B6Hf2Nb (space group P6/mmm) by HSE => formation energy per atom -1.0 eV per atom